Simulation summary

Mn2ScInO6 (P-3m1), (0001) in-plane biaxial strain of -2.4% / PET-OMat-S (machine-learned potential) / strain-induced change in total energy: 12.11 meV per atom / half-trace of the in-plane stress tensor (compression negative): -7.078 GPa
Al3PAs2 (P3m1), (0001) in-plane biaxial strain of +0.5% / WC / strain-induced change in total energy: 0.567 meV per atom / half-trace of the in-plane stress tensor (compression negative): 0.826 GPa
T′-Ni3La4O8, (100) in-plane biaxial strain of -1% / DFT (PBE) / strain-induced change in total energy: 2.400 meV per atom / half-trace of the in-plane stress tensor (compression negative): -2.553 GPa
Pd2BaPAs (P4/mmm), under biaxial strain of +3% in the (001) plane, other dimensions fixed / MACE-MPA-0 (machine-learned potential) / strain-induced change in total energy: 15.10 meV per atom / half-trace of the in-plane stress tensor (compression negative): 3.365 GPa
ordered In0.5Ga0.5N (P-4m2), shear strain of +3.6% between the [110] and [001] directions / DFT (PBEsol) / strain-induced change in total energy: 5.652 meV per atom / tangential stress: 3.781 GPa
ordered Si0.5Ge0.5 (P-6m2), under biaxial strain of +2.4% in the (10-10) plane, other dimensions fixed / DFT (LDA) / strain-induced change in total energy: 15.14 meV per atom / half-trace of the in-plane stress tensor (compression negative): 4.623 GPa
MgGeN2 (R3m), (0001) in-plane biaxial strain of -0.8% / DFT (r2SCAN) / strain-induced change in total energy: 1.892 meV per atom / half-trace of the in-plane stress tensor (compression negative): -2.957 GPa
Mg2HgSeTe2 (P3m1), under biaxial strain of +2.4% in the (0001) plane, other dimensions fixed / PET-OMAD-S+D3(BJ) (machine-learned potential) / strain-induced change in total energy: 10.20 meV per atom / half-trace of the in-plane stress tensor (compression negative): 2.151 GPa
ordered Sn0.25Ge0.75 (P-6m2), (0001) in-plane biaxial strain of +1% / PET-MAD-S 1.6+D3(BJ) (machine-learned potential) / strain-induced change in total energy: 1.820 meV per atom / half-trace of the in-plane stress tensor (compression negative): 1.115 GPa
Al2CuIr (P4/mmm), under biaxial strain of -3% in the (100) plane, other dimensions fixed / PET-OMat-S (machine-learned potential) / strain-induced change in total energy: 29.04 meV per atom / half-trace of the in-plane stress tensor (compression negative): -12.41 GPa
Al2InBP4 (P3m1), +1.5% uniaxial deformation along [0001] / DFT (PBEsol) / strain-induced change in total energy: 2.556 meV per atom / applied uniaxial stress (σ > 0 for tension): 2.862 GPa
NiPtCo2Fe2 (P4mm), (001) in-plane biaxial strain of +2.4% / MACE-MPA-0 (machine-learned potential) / strain-induced change in total energy: 4.928 meV per atom / half-trace of the in-plane stress tensor (compression negative): 2.771 GPa